α-cristobalite SiO2(101) with 4.9 single silanols per nm², reaction O-HfCl3* + H2S → O-HfCl2(SH)* + HCl (co-reactant's ligand exchange; following O-H* + HfCl4 → O-HfCl3* + HCl; the grafted Hf is bonded to one O and one OH of the surface), 1.63 nm² cell by HSE06-D3(BJ)//r2SCAN+rVV10 (remark: not checked against measurements) -> ΔE_ads before reaction (negative if bound) -0.53 eV, reaction energy from separated reactants to separated products 0.59 eV, E(separated products, best site found) − E(separated reactants) 0.56 eV, product-complex energy relative to the separated reactants (products adsorbed, not yet desorbed) 0.38 eV, desorption energy E_des (gaseous product) 0.21 eV
otherwise H-covered Si(110), reaction BCl3(g) → BCl2* + Cl* (dissociative adsorption) at two bonded surface atoms (bare Si and bare Si), 1.25 nm² cell by HSE06-D3(BJ)//r2SCAN+rVV10 with a ωB97M-V cluster correction (remark: not checked against measurements) -> ΔE_ads before reaction (negative if bound) -0.46 eV, overall reaction energy, from the separated reactants to the product -2.41 eV